PBE gives the (11-20) face of ordered Al2P0.5Sb0.5Bi (No. 156) (t_film = 10.8 Å) a γ_surf of 0.29 J/m^2. PET-MAD-S 1.6 (machine-learned potential) predicts that Ti(W)^0 (next to 4 Nb, 6 Si and 2 W) in titanium tungsten niobium silicide TiW2NbSi4 (No. 25) (32-atom supercell, referenced to the pure elements) has a defect formation energy of -1.12 eV. PBEsol predicts that Ga2AlInAs2Bi2 (Pm) has a highest Gamma-point phonon wavenumber of the calculated cell of 310.5 cm^-1. PBE gives the niobium molybdenum chromium nitride NbMoCr2N2 (No. 99) an atomic volume of 11.0 Å3/atom. LDA gives the (001) face of MnP-type GeRh (t_film = 6.5 Å) (remark: doubtful: it includes the strain energy of another functional's geometry) a γ_surf of 1.92 J/m^2. rev-vdW-DF2 predicts that a two-dimensional crystal of ordered In0.75Ga0.25Se0.75S0.25 has an ionization potential (IP) of 6.12 eV. WC predicts that the (010) face of intermetallic AuCuSn2 (No. 58) (t_film = 14.4 Å) has an electronic DOS in a window of about ±0.2 eV centered on the Fermi energy of 0.424 states/eV per atom. PBE gives the (0001) surface of GdH3O3 (P63/m) (5.4 Å film) a highest spin magnetic moment among all atomic sites of 6.794 μB. r2SCAN gives the (100) face of CHf4N2 (No. 139) (t_film = 8.9 Å) a vacuum work function of 2.86 eV. PBEsol predicts that Li4Mg3Bi (Im-3m) has a heat of formation of -0.22 eV/atom. rev-vdW-DF2 gives V(Ti)^0 in CHfNTi (No. 160) (28-atom supercell, referenced to the pure elements) (remark: doubtful: it includes the strain energy of another functional's geometry) a defect formation energy of 5.79 eV. PBEsol gives Au substituting for Co (site 1 of 4) in Fe3Co4Ni5 (Pmm2) (12.5% Au) an a-axis lattice constant of 3.526 Å, a b of 3.515 Å, a length of lattice vector c of 10.54 Å, an avg. dopant–NN distance (12 neighbors) of 2.545 Å and a relative change in volume per atom of 2.951 %. PBEsol gives the (100) face of intermetallic Ag2CuSn (No. 31) (t_film = 4.6 Å) a mean nearest-neighbour distance of 2.742 Å, a film thickness measured between the outermost atomic centers of 2.524 Å and a shortest interatomic distance of 2.724 Å. PBE gives the lead germanide PbGe3 (No. 63) an atomic volume of 28.4 Å3/atom. PBEsol predicts that BaHfO6PbSr (No. 47) has a mean high-frequency relative permittivity of 5.060. LAK predicts that a neutral Al-on-Ga antisite in Sc2GaAlO6 (R3) (40-atom cell) has a computed largest spacing between adjacent energy levels near the Fermi level of 5.168 eV and a computed HOMO-LUMO gap of 5.168 eV. PBE0@PBE predicts that N(O) (6-fold site) in hexagonal La2O3 (No. 164) (1-in-18 replacement) has a computed HOMO-LUMO gap of 2.656 eV, a net magnetic moment of the simulation cell (spin only) of 1 μB and a highest spin magnetic moment among all atomic sites of 0.275 μB. PBE predicts that the (100) surface of Au3In (Pmmn) (4.7 Å film) (remark: doubtful: the k-mesh, or the interpolation on it, may be too coarse) has an electronic DOS in a window of about ±0.2 eV centered on the Fermi energy of 0.315 states/eV per atom. PBEsol gives the (010) face of tantalum oxide Ta2O5 (No. 65) (t_film = 19.7 Å) (remark: doubtful: it includes the strain energy of another functional's geometry) a γ_surf of 0.78 J/m^2. SevenNet-l3i5 (machine-learned potential) gives Al(Cu)^0 in intermetallic CoCuAl2 (No. 123) (32-atom supercell, referenced to the pure elements) (remark: doubtful: it relaxed to a cell whose proportions differ from the given one's by over 8%) a defect formation energy of 0.53 eV. PBEsol gives v(Li)^0 in lithium vanadium oxide Li2VO2 (No. 12) (periodic cell with 30 atoms) (remark: doubtful: the cells may differ in a second way, such as a distortion that only some of them made, so their differences needn't come from the stated change) a mean outward displacement of first-shell atoms from the defect site of -0.050 Å and a largest atomic shift in the host crystal of 0.328 Å. PBE predicts that the (001) surface of Nb4N5 (I4/m) (4.3 Å film) has a vacuum work function of 3.25 eV. PBEsol gives Co2Cu (P-3m1) an a-axis lattice constant of 2.463 Å and a length of lattice vector c of 6.104 Å. PW91 gives the (100) face of GePdPtSi (No. 31) (t_film = 5.3 Å) (remark: doubtful: it includes the strain energy of another functional's geometry) a γ_surf of 1.23 J/m^2. PET-OMAD-S+D3(BJ) (machine-learned potential) predicts that Sc2InGa2N5 (Cm) has a VRH shear modulus G of 112.5 GPa, a modulus of elasticity (Hill average) of 283.4 GPa, a highest Gamma-point phonon wavenumber of the calculated cell of 636.9 cm^-1, a Voigt-Reuss-Hill Poisson ratio ν_VRH of 0.260, a longitudinal acoustic velocity (polycrystalline average) of 7.301 km s⁻¹ and a polycrystalline shear wave velocity of 4.160 km s⁻¹. LDA gives a two-dimensional crystal of 2H-S2Sn (No. 164) (2L) an electron affinity (EA) of 5.54 eV. Measurements on S2Sn (P-3m1) find an electron affinity of 4.16 eV (single crystal, 300 K, slight surface contamination, possible band bending, XPS and IPES). PBEsol gives S substituting for Cl in orthorhombic CaCl2 (Pnnm) (6.25% S) a net magnetic moment of the simulation cell (spin only) of 0.999 μB and a highest spin magnetic moment among all atomic sites of 0.503 μB. LDA predicts that GeScBiTe4 (I-4m2) has a highest Gamma-point phonon wavenumber of the calculated cell of 224.5 cm^-1. LDA gives Ge substituting for In (site 2 of 2) in In2GaP3 (P3m1) (1 in 8) (remark: doubtful: it includes the strain energy of another functional's geometry) a substitution energy of 1.00 eV. LDA gives the (001) surface of thenardite (Na2SO4) (Fddd) (12.5 Å film) an electron affinity (EA) of 2.72 eV. PBE predicts that a (11-20) film of PtNiAl3 (about 8 Å thick, with Co for the outermost Al) has a magnetization M of 0.60 μB/atom. GFN1-xTB (tight binding) gives AsIn3P2 (No. 44) an atomic volume of 27.0 Å3/atom.